Calculated properties

With B2GP-PLYP-D3(BJ)//ωB97X-D3(BJ), we obtain for the gas-phase fragmentation of ZrCl3(NiPr2) into separated NiPr2⁺ (isomerized) and ZrCl3⁻ ions by inelastic electron scattering (remark: not checked against measurements; a ground state's spin is unsure; spin-contaminated) a thermochemical threshold at 0 K of 7.45 eV.
With B2GP-PLYP-D3(BJ)//ωB97X-D3(BJ), we obtain for the gas-phase ion-pair formation e⁻ + MgCp(iPr) → Mg(iPr)⁺ + Cp⁻ + e⁻ (remark: not checked against measurements) a thermochemical threshold at 0 K of 8.00 eV.
Calculations on the electron-impact appearance of Cl⁺ from gaseous MoCl5(py), with neutral MoCl4(py) and 2 e⁻ as co-products (py: pyridine) with PBE0-D3(BJ)//ωB97X-D3(BJ) (remark: not checked against measurements) yield a thermochemical threshold at 0 K of 14.83 eV.
Calculations on the gas-phase ion-pair formation e⁻ + MnCp(CO)2(CNMe) → Mn(CO)2(CNMe)⁺ + Cp⁻ + e⁻ (CNMe: methyl isocyanide) with r²SCAN-D4//ωB97X-D3(BJ) (remark: not checked against measurements; the double hybrid and the other functionals disagree) yield a thermochemical threshold at 0 K of 9.16 eV.
Calculations on the gas-phase dissociative ionization e⁻ + GaMe(OtBu) → GaMe + OtBu⁺ (rearranged) + 2 e⁻ with CCSD(T)//ωB97X-D3(BJ) (remark: not checked against measurements) yield a thermochemical threshold at 0 K of 8.39 eV.
With CCSD(T)//ωB97X-D3(BJ), we obtain for the gas-phase ion-pair formation e⁻ + TiF4(NCMe) → TiF4⁻ + MeCN⁺ + e⁻ (NCMe: acetonitrile) (remark: not checked against measurements; some of this molecule's thresholds have a large triples correction) a thermochemical threshold at 0 K of 11.07 eV.
Calculations on the gas-phase dissociative ionization e⁻ + IrCp(CO)(NCMe) → IrCp(NCMe) + CO⁺ + 2 e⁻ (NCMe: acetonitrile) with PBE0-D3(BJ)//ωB97X-D3(BJ) (remark: not checked against measurements) yield a thermochemical threshold at 0 K of 15.83 eV.
With CCSD(T)//ωB97X-D3(BJ), we obtain for the reaction VCl3(NCO)(g) + e⁻ → VCl2(NCO)⁺(g) + Cl⁻(g) + e⁻ (remark: not checked against measurements; some of this molecule's thresholds have a large triples correction) a thermochemical threshold at 0 K of 8.48 eV.